Computed values

compound; space group; case; functional; remark; result
amorphous mixed oxide of indium, gallium and zinc in the atomic proportions 4:2:3; -; O atom (neighbours Ga at 1.86 Å (which has 4 O), Zn at 1.99 Å (4 O), In at 2.12 Å (6 O), Zn at 2.13 Å (4 O)), undefected host, quenched structure no. 6, broadening width 1 eV, energies corrected to reproduce the experimental peak in ZnO; r²SCAN with a full core hole; "not checked against measurements; a learned potential made the glass"; "maximum cross-section σ_max of the 1st of 3 O K-edge absorption peaks 1.12 Mb; O K-edge XAS peak cross-section (peak 2 of 3) 1.13 Mb; peak absorption cross section σ_peak at the oxygen K edge (3rd peak out of 3) 0.39 Mb"
amorphous Ga-Zn oxide (Ga:Zn = 2:1); -; "O atom (bonded to 3 Ga; 3.87 Å from the defect) at interstitial H (charge +1; as a hydroxyl; nearest metals Ga at 2.4 Å, Zn at 2.5 Å, Zn at 2.6 Å, Ga at 2.8 Å and Ga at 3.1 Å)"; r²SCAN; "not checked against measurements; a learned potential made the glass; without the cell's charged background, about 0.2 eV higher per unit of positive charge; with the core hole its sign may differ"; "O 1s binding energy shift without final-state effects, relative to the O average in the defect-free film 0.97 eV; initial-state O 1s core-level shift (CLS) from the same atom's binding energy in the pristine structure 0.34 eV"
Si-Si oxidation in the Si(SiH3)F2-SiH3 silicon cluster model by H2O2(aq); -; stepwise oxidation mechanism, 2 additional explicit waters, etchant concentration 1 mol/L; ωB97M-V/SMD//B3LYP-D4; this method missed its lab check; "in vacuo electronic energy contribution to the free energy of activation at 25 °C 72.7 kJ mol⁻¹; continuum solvation contribution to the Gibbs energy of activation at 25 °C -53.9 kJ mol⁻¹; contribution of the zero-point energy change to the free energy of activation at 25 °C -2.5 kJ mol⁻¹; thermal enthalpy part of the Gibbs energy barrier at 25 °C -2.7 kJ mol⁻¹; contribution of the entropy of activation to ΔG‡ at 25 °C (−TΔS‡) 56.0 kJ mol⁻¹"
Si-N bond breaking by aqueous NH4⁺/HF2⁻ etchant in the Si nitride model cluster SiF3-NHSiH3; -; associative reaction path, 1 M etchant as a preformed complex, 3 added explicit waters; PBE0-D3(BJ)/SMD//B3LYP-D4; this method missed its lab check; "ΔG(INT3, adduct) vs. separated reactants at 25 °C -45.2 kJ mol⁻¹; ΔG‡ of TS4 measured from the separated reactants at 25 °C (step with 2 H transfers) -34.1 kJ mol⁻¹"
elementary step CH2CNH* → CH2CN* + H* at the Hf/N-terminated (100) surface of HfN; -; -; optB88-vdW//rev-vdW-DF2; not checked against measurements; ΔEr (each adsorbed species calculated separately) -0.53 eV
aqueous [Bi(C6H5O2)(H2O)6]²⁺ ion; -; "distorted pentagonal bipyramidal, singlet, ligand bound by 1 phenolic O, protonated at phenolic O; ligand, in any protonation state: catecholate"; B3LYP-D4/C-PCM with no outer waters; -; "phenolic O–Bi bond distance 2.175 Å; minimum Bi–O(H2O) bond distance 2.473 Å; d_max(Bi–OH2) 2.723 Å"
bare W(110); -; "band of the C-C stretch of CH bonded to two C and W (mixed with the bend of CH bonded to two C and W; the higher in wavenumber of 2 such; 2 modes per cell) at the reacting site after the step RuCp2 → Ru(C5H5)* + C5H5*, 1.1 nm² cell"; r²SCAN+rVV10; "not checked against measurements; the product may have lower forms"; out-of-plane IR intensity per cell 0.1 km/mol
hydrogen interstitial (H_i) in amorphous In-Ga oxide with In:Ga = 1:1; -; sample #5, 180 atoms; r²SCAN + transition-state theory; "a learned potential made the glass; not checked against measurements"; "ratio of proton to deuteron diffusion coefficients at 100 °C 2.6; ratio of proton to deuteron diffusion coefficients at 400 °C 1.4"
4H-SiC; P63mc; interstitial Ru, net spin 1 μB at charge +1 and 0 μB at charge 0, in a metastable form at charge +1; HISS; one charge is never the lowest (negative U); "configuration-coordinate difference ΔQ between the q = +1 and q = 0 equilibrium geometries 1.07 amu^½ Å; maximum displacement of any atom between the q = +1 and q = 0 geometries 0.08 Å"
wurtzite GaN; P63mc; Fe on Ga's site next to interstitial Li, charge +1, spin 5/2, about Cs symmetry, nucleus: Ga with 4 N at 1.94 to 1.95 Å, 3.2 Å from the atom with the most spin, mean of 2 alike; HSE; the isotropic part lacks core polarization; "smallest-magnitude principal value of the ⁶⁹Ga hyperfine tensor 4.94 MHz; intermediate-magnitude principal value of the ⁶⁹Ga hyperfine tensor 5.70 MHz; largest-magnitude principal value of the ⁶⁹Ga hyperfine tensor 8.23 MHz"
alpha-quartz O2Si; P3221; Cd_{Si}, charge +2, spin 2, about C2 symmetry, nucleus: O with 2 Si at 1.59 to 1.63 Å, 2.47 Å from the atom with the most spin, mean of 2 alike; PBEsol on HSE06 geometries; "a lower, rearranged state exists; the ground state is unsure"; "isotropic part of the ¹⁷O hyperfine tensor -0.61 MHz; electron–nuclear dipolar coupling constant T for ¹⁷O (A∥ = A_iso + 2T) -5.42 MHz; ¹⁷O nuclear quadrupole coupling e²Qq/h -4.46 MHz; spin-up minus spin-down electron count in the atom's Voronoi cell 0.133 electrons"
H3O⁺-assisted cleavage of the Si–Ge bond by HF in water for the SiH(OH)2-GeH3 cluster model of SiGe; -; associative reaction path, 1 M etchant as a preformed complex, 3 added explicit waters; ωB97M-V/SMD//B3LYP-D4; "this method missed its lab check; in ωB97M-V/SMD it lies below a neighboring minimum, so is no barrier from that side"; Gibbs free energy of TS3 (2 H transfers) relative to the separated reactants at 25 °C 53.7 kJ mol⁻¹
amorphous InZnO_x (In/Zn = 5/1); -; "In atom (bonded to 6 O; 2.78 Å from the defect) at interstitial H (charge +1; as a hydroxyl; nearest metals In at 2.5 Å, In at 2.6 Å, In at 2.7 Å, In at 2.8 Å and In at 3.2 Å)"; LAK on r²SCAN geometries; "such values missed their lab check, which had only other elements; a learned potential made the glass"; quadrupole coupling constant C_Q of ¹¹⁵In 132 MHz
zircon-type HfO4Si; -; Bi_{Hf}, charge 0, spin 1/2, about D2d symmetry, nucleus: Si with 4 O at 1.62 to 1.63 Å, 3.03 Å from the atom with the most spin, mean of 2 alike; HSE; -; "spin-up minus spin-down electron count in the atom's Voronoi cell 0.004 electrons; s-projected spin magnetization within the atom's PAW sphere -0.001 electrons; integrated p spin density inside the atomic PAW sphere -0.001 electrons; d-projected spin magnetization within the atom's PAW sphere 0.004 electrons"
one fluorine atom introduced into the amorphous W36Si14N50 structure; -; single supercell, most stable site, W/W/N neighbours at 2.10/2.17/2.45 Å, ZPE-uncorrected; PBEsol on rescaled r²SCAN geometries; "not checked against measurements; a cell of the glass isn't fully settled; a learned potential made the glass"; solution energy per atom at the most stable site relative to F2 gas -3.66 eV
Ge silicate Ge-O scission by HF2⁻ (GeF3-OSi(OH)3 cluster, aqueous phase); -; 3 additional explicit H₂O, etchant at 1 mol L⁻¹, associative reaction path; LC-ωPBE-D3(BJ)/SMD//B3LYP-D4; "this method missed its lab check; no saddle was found, so a constrained structure stands in for it"; free energy of TS1 (Ge–F formation with H transfer) relative to the isolated reactants at 25 °C 10.2 kJ mol⁻¹
clean AlN(10-10) surface with an adsorbed Fe_3 cluster; -; lowest-lying isomer found, unreacted with the support; r²SCAN+rVV10; this method missed its lab check; "−E_form per atom of the adsorbed cluster, relative to isolated adatoms (positive = stable) 0.55 eV; energy required to detach a single atom from the cluster onto the bare surface as an isolated adatom 0.89 eV; energy per metal atom referenced to the bulk phase of the metal 1.61 eV; average energy per atom needed to remove all atoms of the cluster from the surface to vacuum as free atoms 3.27 eV"
bare TiN(100); -; "surface Ti atom (bonded to 5 N, and to Si of the adsorbate; 0.1 Å below the adsorbate-free surface's top heavy atom) beside reacted SiMeCl3 (split into CH3Cl2Si (on Ti) and Cl (on Ti)), coverage 0.86 per nm²"; r²SCAN ΔSCF on r²SCAN+rVV10 geometries; "its lab check passed, but had no case like this; other products may be lower"; "Ti 2p3/2 chemical shift referenced to the substrate's own Ti 2p3/2 line 0.05 eV; initial-state contribution to the Ti 2p3/2 core-level shift relative to the substrate peak 0.02 eV; final-state term of ΔEB(Ti 2p3/2) relative to the substrate peak 0.03 eV"
amorphous CaMgSi2O6; -; reaction Si-O + NH3 → Si-NH2 + H-O of one molecule with one Si-O bond, at one 1.6 Å bond picked as typical, with the attacked Si bonded to 4 O, and the leaving O to 1 Si, 1 Mg and 1 Ca at angles of 118° and 144° to the bond; PBE0-D3(BJ) on r²SCAN+rVV10 geometries; "the same calculation in r2SCAN+rVV10 missed its lab check on reaction energies; a learned potential made the glass; other bonds change too; the search is unsure in glasses with a metal"; energy change on reaction, starting from the free gas and the gas-free glass (negative when favoured) 0.89 eV
*O3 → *O2 + *O on Ir(211) predosed with oxygen to 9.1 atoms nm⁻²; -; surface cell area 1.09 nm²; harmonic transition-state theory on r²SCAN+rVV10//rev-vdW-DF2; "the same calculation in rev-vdW-DF2 missed its lab check on clean surfaces' barriers; the layer has a lower arrangement that the search missed; the layer rearranges into a higher form than its reference, and a lower one may exist; the search may have missed a lower arrangement of the layer; any barrier to entering the layer is left out; no saddle, as the path falls straight to the products"; log10 of the unblocked reaction probability per gas-surface encounter at 300 °C (no blocking by the layer) 0.0
the reaction SiH4* + I* → SiH3* + HI* on Si-terminated TaSi2(10-12) precovered with 6.5 I per nm²; -; 1.53 nm² cell; rev-vdW-DF2; "this method missed its lab check on clean surfaces' barriers; the surface itself rearranges; an adsorbed state may be short-lived; the layer rearranges into a higher form than its reference, and a lower one may exist; the barrier may be far too high, as the path may not begin at the reactant's lowest pose; the search may have missed a lower arrangement of the layer"; reverse activation barrier from the separately adsorbed products 0.74 eV
O vacancy near the interface of SiO2 on the polar faces of Al0.25Ga0.75N; -; depth 4.1 Å in a-SiO2 from interface 2 with the N face (000-1) of Al0.25Ga0.75N, site with 2 Si neighbours; HSE; "one site in one model; a metastable level; this method missed its lab check"; "(+2/+1) charge transition level above the VBM of Al0.25Ga0.75N 1.22 eV; CTL (+2/+1) depth below the Al0.25Ga0.75N CBM 2.50 eV; +2/+1 CTL referenced to the VBM of amorphous SiO2 2.06 eV; thermodynamic transition level (+2/+1), energy below the conduction band minimum of amorphous SiO2 5.41 eV; (+1/0) charge transition level above the VBM of Al0.25Ga0.75N 1.03 eV; CTL (+1/0) depth below the Al0.25Ga0.75N CBM 2.69 eV"
GaF3(01-12) with one added GaF3 unit; -; reaction Ga* + F* + HI(g) → GaI* + HF(g) at the added Ga atom (originally bonded to 6 F), 2.01 nm² cell; r²SCAN+rVV10; not checked against measurements; reaction energy of the ligand's uptake -0.48 eV
fifth transition state in the aqueous cleavage of the Si-N bond of Si(NHSiH3)F2-NHSiH3 (a cluster model of silicon nitride) by two HF; -; "3 further explicit waters, etchant at 1 mol/L, its parts already together, associative path; at this point: 2 H transfers"; B3LYP-D4/C-PCM; -; "interatomic distance r(Si-N) for the bond to the departing group 1.945 Å; magnitude of the imaginary wavenumber 466 cm⁻¹"